Calculated properties

At the rev-vdW-DF2 level, Ru-substituted Pt(111) (one host atom replaced in the top layer) (remark: this method missed its lab check on pure metals) shows a substitution energy (Ru taken from solid Ru, Pt returned to solid Pt) of 0.68 eV and a segregation energy (from the like site 4.6 Å deep, negative if this site is favored) of 0.67 eV. At the scalar-relativistic r²SCAN level, a pair of neutral Co and Zr atoms in vacuum (most stable electronic state found within the spin-unrestricted approach) shows a net number of unpaired spins (1.5 Å apart) of 1, a net number of unpaired spins (1.6 Å apart) of 1 and a net number of unpaired spins (1.8 Å apart) of 1. According to scalar-relativistic r²SCAN, a pair of neutral I and Re atoms in vacuum (most stable electronic state found within the spin-unrestricted approach) has an expectation value of S² (0.4 Å apart) of 0.00, an expectation value of S² (0.45 Å apart) of 0.61, an expectation value of S² (0.5 Å apart) of 2.00, an expectation value of S² (0.6 Å apart) of 1.00, an expectation value of S² (0.7 Å apart) of 2.01 and an expectation value of S² (0.8 Å apart) of 2.01. At the HSE06+rVV10 on r²SCAN+rVV10 geometries level, one Cr atom on free-standing pristine monolayer GaS (remark: the same calculation in r2SCAN+rVV10 missed its lab check) shows a binding energy (at its deepest site, against the free atom, positive if bound) of 0.55 eV and an energy relative to the free atom (at the transition state for passing through) of 0.58 eV.